Calculated properties

## Ti2Ta2AlC3 (space group P3m1, trigonal), O-on-C substitution (O_C) (site 4 of 6), 16.7% O
PBEsol+DMFT results
max. long-lived d moment (PM state): 0.080 Bohr magnetons
maximum instantaneous local moment of a d shell: 1.572 Bohr magnetons

## Ta5Nb2Co6 (space group R-3m, rhombohedral), (10-11) surface, 4.2 Å film
HSE06 results
density of states within about 0.2 eV of the Fermi energy: 0.590 states/eV per atom
spin polarization near the Fermi level: -14.42 %
maximum spin magnetic moment on a single atom: 1.804 Bohr magnetons

## ordered W0.5Mo0.5 (space group Fd-3m, cubic)
r2SCAN+SOC results
average volume per atom: 16 Å³ per atom

## gittinsite (CaZrSi2O7)
PBEsol results
E_f: -3.1 eV/atom

## CrMo3Fe2 (space group Amm2)
MACE-MPA-0 (machine-learned potential) results
polycrystalline shear modulus in the Voigt-Reuss-Hill approximation: 94.37 GPa
Hill-averaged Young's modulus: 246.9 GPa
frequency of the highest optical mode at Γ in the computed cell: 244.4 cm-1
Poisson's ratio (Hill): 0.308
longitudinal sound velocity v_l (polycrystalline): 6.146 km/s
polycrystalline shear wave velocity: 3.237 km/s

## NiAs-type aluminum arsenide, Mg-on-Al substitution (Mg_Al), 1 in 18
r²SCAN results
cell length a: 3.764 Å
c: 5.934 Å
mean dopant-site bond length (CN = 6): 2.678 Å
relative change in volume per atom: 0.640 %

## LaAgO (space group P4/nmm, tetragonal), Mn-on-Ag substitution (Mn_Ag), 1 in 8
r2SCAN+rVV10 results
remark: doubtful: the moment doesn't fit the electron count, so bands are partly filled on this k-mesh
computed electronic gap between occupied and empty levels: 0.000 eV

## LaTi2Ga4 (space group I4/mmm, tetragonal), (101) surface, 12.7 Å film
mBEEF results
remark: doubtful: it includes the strain energy of another functional's geometry
surface energy per unit area: 1.3 J m⁻²

## Zr6B2CS3 (space group P-1, triclinic)
HSE06 results
density of states within about 0.4 eV of the Fermi energy: 0.265 states/eV per atom

## Mo3Rh (space group Pm-3n, cubic)
optB88-vdW results
density of states within about 0.4 eV of the Fermi energy: 1.192 states/eV per atom

## SrCaCd2P3 (space group Cm, monoclinic)
PBEsol results
average volume per atom: 23 Å³ per atom

## AuCu2Sn3 (space group R-3, rhombohedral)
PET-OMat-S (machine-learned potential) results
second-order elastic constant C44: 32.97 GPa
Poisson's ratio (Hill): 0.326
longitudinal sound velocity v_l (polycrystalline): 3.649 km/s
polycrystalline shear wave velocity: 1.854 km/s
θ_D^el: 224.4 K

## Cs2PbZn2S4 (space group C2/m, monoclinic), (010) surface, 8.1 Å film
HSE03+SOC results
computed band gap E_g: 2.3 eV

## PdAgF4 (space group C2/m), (100) surface, 10.7 Å film
r²SCAN results
density of states within about 0.2 eV of the Fermi energy: 0.291 states/eV per atom

## Y3IrAg2 (space group P-3m1), (10-10) surface, 12.8 Å film
vdW-DF-C09 results
computed band gap E_g: 0.0 eV

## TaFeGe (space group P-62m, hexagonal)
HSEsol results
remark: doubtful: the cells may be in different spin or electronic states, so their differences needn't come from the stated change
density of states within about 0.4 eV of the Fermi energy: 0.422 states/eV per atom

## L12 Ag3In
vdW-DF2 results
remark: doubtful
density of states within about 0.4 eV of the Fermi energy: 0.381 states/eV per atom

## Ti6PdSb (space group Pm-3, cubic), Mg-on-Ti substitution (Mg_Ti), 4.17% Mg
r2SCAN-L results
density of states within about 0.4 eV of the Fermi energy: 1.169 states/eV per atom

## Y3AlC3 (space group Pmma, orthorhombic), Cd-on-Al substitution (Cd_Al), 1 in 4
MACE-MPA-0 (machine-learned potential) results
energy of substitution: 0.6 eV

## NiSbTe (space group P213, cubic), (001) surface, 9.4 Å film
r²SCAN results
average nearest-neighbor distance ⟨d_NN⟩: 2.545 Å
height difference between the highest and lowest nuclei in the film: 7.897 Å
smallest interatomic separation: 2.522 Å

## NbWSi2C4 (space group P3m1), (11-20) surface, 7.8 Å film
HSE06 results
work function Φ: 4.1 eV

## Ga2AlAs3 (space group Cc, monoclinic)
MACE-MPA-0 (machine-learned potential) results
compression modulus: 72 GPa

## Cd5HgS2Te4 (space group P3m1, trigonal)
r²SCAN results
cell length a: 4.488 Å
c: 21.92 Å

## Tl2ZnSiTe4 (space group I-42m, tetragonal), neutral Zn vacancy (V_Zn), 32-atom cell, from the pure elements
PBEsol results
formation energy: 2.0 eV